1. RuMo2Se4 (P-1), P on Se's site, site 2i at 0.37 0.63 0.27, in the growth that favours it most: r2SCAN with HSE06 band edges midgap formation energy 1.12 eV
2. Ba<sub>2</sub>AsSe<sub>3</sub>Br (Pnma, No. 62), nitrogen-for-selenium substitution (N<sub>Se</sub>), site 8d at 0.21 0.0 0.42, in the growth that favours it most: r2SCAN+rVV10 with HSE06 band edges midgap formation energy 3.08 eV
3. RhAs2 (P21/c), S on As's site, site 4e at 0.16 0.13 0.82, in the growth that favours it most: r2SCAN with HSE06 band edges (remark: further charges may be stable) midgap formation energy 0.60 eV
4. LaTa3O9 (C2/m), O vacancy, site 4i at 0.32 0 0.0, in the growth that favours it most: r2SCAN with HSE06 band edges (remark: further charges may be stable) midgap formation energy -2.77 eV
5. Ba2GeSb4S10 (P42/mbc), N on S's site, site 16i at 0.02 0.15 0.35, in the growth that favours it most: r2SCAN+rVV10 with HSE06 band edges (remark: further charges may be stable) midgap formation energy 2.49 eV
6. NaErO<sub>2</sub> (C2/c, No. 15), magnesium-for-erbium substitution (Mg<sub>Er</sub>), site 4e at 0 0.31 0.25, in the growth that favours it most: r2SCAN with HSE06 band edges (remark: further charges may be stable) midgap formation energy -0.50 eV
7. SrMoN<sub>3</sub> (P1, No. 1), vacancy on the molybdenum sublattice (V<sub>Mo</sub>), site 1a at 0.48 0.51 0.98, in equilibrium with the phases into which the crystal would decompose: r2SCAN with HSE06 band edges (remark: further charges may be stable) midgap formation energy 2.12 eV
8. ordered Mg<sub>0.5</sub>Cd<sub>0.5</sub>Te (R3m, No. 160), fluorine-for-tellurium substitution (F<sub>Te</sub>), site 3a at 0 0 0.37, in the growth that favours it most: r2SCAN+rVV10 with HSE06 band edges midgap formation energy 1.84 eV
9. RbZn<sub>4</sub>(BO<sub>3</sub>)<sub>3</sub> (P2/c, No. 13), fluorine-for-oxygen substitution (F<sub>O</sub>), site 4g at 0.04 0.25 0.89, in the growth that favours it most: r2SCAN with HSE06 band edges (remark: further charges may be stable) midgap formation energy 0.44 eV
10. C<sub>6</sub>H<sub>11</sub>N<sub>3</sub> (C2/c, No. 15), vacancy on the nitrogen sublattice (V<sub>N</sub>), site 8f at 0.22 0.03 0.06, in equilibrium with the phases into which the crystal would decompose: r2SCAN+rVV10 with HSE06 band edges midgap formation energy 1.48 eV
11. Cu<sub>3</sub>PSe<sub>2</sub>S<sub>2</sub> (Pmn2<sub>1</sub>, No. 31), nitrogen-for-selenium substitution (N<sub>Se</sub>), site 2a at 0 0.14 0.61, in the growth that favours it most: r2SCAN with HSE06 band edges midgap formation energy 1.40 eV
12. Hf<sub>3</sub>SnO<sub>8</sub> (P2, No. 3), vacancy on the tin sublattice (V<sub>Sn</sub>), in the growth that favours it most: r2SCAN with HSE06 band edges midgap formation energy 4.28 eV